Simulation summary

With DFT-PBEsol, we obtain for A15 Nb3Al [Pm-3n, #223] (-3% biaxial strain in the (001) plane, other dimensions held) a density of states within about 0.2 eV of the Fermi level of 1.206 states/eV per atom, an energy relative to the unstrained cell of 39.33 meV/atom and a mean in-plane stress, positive in tension of -13.82 GPa.
Calculations on RuIrCuAl [P4mm] with DFT-PBE yield a density of states within about 0.2 eV of the Fermi level of 0.902 states/eV per atom and a mean Fermi velocity of 2.651 10⁵ m/s.
With WC, we obtain for HfTaNb2Si4 [Pmmm] (at 20 GPa) a density of states within about 0.2 eV of the Fermi level of 0.434 states/eV per atom.
With vdW-DF-cx, we obtain for Au3Ag3Sn2 [Amm2] (-3.6% biaxial strain in the (001) plane) a density of states within about 0.2 eV of the Fermi level of 0.308 states/eV per atom.
Calculations on ZrMoS5 [I4mm, #107] (at 6 GPa) with DFT-PBE yield a density of states within about 0.2 eV of the Fermi level of 0.448 states/eV per atom.
Calculations on Cu3PBi [Pmm2] with WC yield a density of states within about 0.2 eV of the Fermi level of 0.369 states/eV per atom.
With DFT-PBE, we obtain for TaMoN2 [P63/mmc, #194] (+1.5% biaxial strain in the (10-10) plane, other dimensions held) a density of states within about 0.2 eV of the Fermi level of 0.286 states/eV per atom, an energy relative to the unstrained cell of 12.07 meV/atom and a mean in-plane stress, positive in tension of 12.08 GPa.
With DFT (LDA), we obtain for TiVO4 [I-4m2, #119] (started as F222) a density of states within about 0.2 eV of the Fermi level of 0.534 states/eV per atom, a spin polarisation near the Fermi level of 83.35 % and a largest spin moment on one atom of 0.788 μB.
Calculations on cubic ZrN (-2.4% uniaxial strain along [001]) with optB86b-vdW yield a density of states within about 0.2 eV of the Fermi level of 0.323 states/eV per atom, a mean Fermi velocity of 10.25 10⁵ m/s, an energy relative to the unstrained cell of 12.35 meV/atom and a uniaxial stress, positive in tension of -13.94 GPa.
With WC, we obtain for Ni6Sn2BiSb [Pmm2, #25] a density of states within about 0.2 eV of the Fermi level of 0.536 states/eV per atom.
Calculations on CuGeSeTe [P4/mmm] with SCAN yield a density of states within about 0.2 eV of the Fermi level of 0.445 states/eV per atom and a mean Fermi velocity of 6.298 10⁵ m/s.
Calculations on anti-CdI2-type Ti2O [P-3m1] (+1.5% biaxial strain in the (0001) plane) with rev-vdW-DF2 yield a density of states within about 0.2 eV of the Fermi level of 0.371 states/eV per atom.
Calculations on TiS [P-6m2, #187] (-1% uniaxial strain along [0001]) with GFN1-xTB (tight binding) yield a density of states within about 0.2 eV of the Fermi level of 2.062 states/eV per atom, a mean Fermi velocity of 0.607 10⁵ m/s, an energy relative to the unstrained cell of 0.973 meV/atom and a uniaxial stress, positive in tension of -1.298 GPa.
Calculations on CuCoAl2 [P4/mmm, #123] with WC yield a density of states within about 0.2 eV of the Fermi level of 0.465 states/eV per atom and a mean Fermi velocity of 4.523 10⁵ m/s.
With DFT (LDA), we obtain for CrB-type CaSi a density of states within about 0.2 eV of the Fermi level of 0.470 states/eV per atom.
Calculations on LuIn3 [Pm-3m, #221] with DFT-PBE yield a density of states within about 0.2 eV of the Fermi level of 0.412 states/eV per atom, a shear modulus (Hill average) of 22.87 GPa, a Young's modulus (Hill average) of 60.03 GPa, an elastic constant C11 of 81.17 GPa, an elastic constant C12 of 39.42 GPa and an elastic constant C44 of 24.31 GPa.
With RPBE, we obtain for Heusler MnRu2Si a density of states within about 0.2 eV of the Fermi level of 0.575 states/eV per atom, a mean Fermi velocity of 2.983 10⁵ m/s, a spin polarisation near the Fermi level of 95.81 % and a largest spin moment on one atom of 2.822 μB.
Calculations on Ta2VN3 [P-6, #174] with DFT-PBEsol (remark: doubtful) yield a density of states within about 0.2 eV of the Fermi level of 0.190 states/eV per atom.
With DFT-PBEsol, we obtain for SnSi2Ge3 [P3m1, #156] (-1% uniaxial strain along [0001]) a density of states within about 0.2 eV of the Fermi level of 0.050 states/eV per atom, an energy relative to the unstrained cell of 1.028 meV/atom and a uniaxial stress, positive in tension of -1.372 GPa.
With DFT-PBEsol, we obtain for In2BSb3 [P-3m1, #164] (+2% biaxial strain in the (11-20) plane) a density of states within about 0.2 eV of the Fermi level of 0.443 states/eV per atom and a mean in-plane stress, positive in tension of 1.778 GPa.
Calculations on VWN2Se2 [P4/mmm, #123] with DFT-PBEsol yield a density of states within about 0.2 eV of the Fermi level of 0.677 states/eV per atom, a spin polarisation near the Fermi level of 29.03 % and a largest spin moment on one atom of 1.129 μB.
Calculations on AgIn [P-6m2, #187] (+3% biaxial strain in the (0001) plane) with DFT-PBEsol yield a density of states within about 0.2 eV of the Fermi level of 0.306 states/eV per atom, a mean Fermi velocity of 11.35 10⁵ m/s and a mean in-plane stress, positive in tension of 2.348 GPa.
With DFT (LDA), we obtain for TiTa2Nb2Ru5 [P4/mmm, #123] (+3% biaxial strain in the (001) plane) a density of states within about 0.2 eV of the Fermi level of 1.278 states/eV per atom.
Calculations on PtGe [R-3m] with DFT-PBE (remark: doubtful) yield a density of states within about 0.2 eV of the Fermi level of 0.468 states/eV per atom.
With DFT-PBEsol, we obtain for ReMoO6 [P4/mmm] a density of states within about 0.2 eV of the Fermi level of 0.157 states/eV per atom.
With vdW-DF2, we obtain for Pb2NiN2 [I4/mmm, #139] (at 8 GPa) a density of states within about 0.2 eV of the Fermi level of 0.662 states/eV per atom.
With DFT-PBE, we obtain for Cu2NiSn [Pmmn, #59] a density of states within about 0.2 eV of the Fermi level of 0.442 states/eV per atom.
With DFT-r2SCAN, we obtain for Fe2PtNi [Pmmm] (+4.5% biaxial strain in the (010) plane) a density of states within about 0.2 eV of the Fermi level of 0.644 states/eV per atom, a mean Fermi velocity of 3.723 10⁵ m/s, a spin polarisation near the Fermi level of -63.65 % and a largest spin moment on one atom of 3.097 μB.
With WC, we obtain for a 2D sheet of Re2SSe3 a density of states within about 0.2 eV of the Fermi level of 0.269 states/eV per atom.
With AM05, we obtain for ZrNbN2 [P4/mmm] (+2.4% biaxial strain in the (001) plane) a density of states within about 0.2 eV of the Fermi level of 0.475 states/eV per atom.
With rSCAN, we obtain for CoNiAl2 [Cmmm] (+1% biaxial strain in the (001) plane) a density of states within about 0.2 eV of the Fermi level of 0.554 states/eV per atom.
Calculations on ZrPtAs2Br2 [Pm, #6] (on the lattice of ZrPtP2Br2) with r2SCAN+rVV10 (remark: doubtful) yield a density of states within about 0.2 eV of the Fermi level of 0.238 states/eV per atom.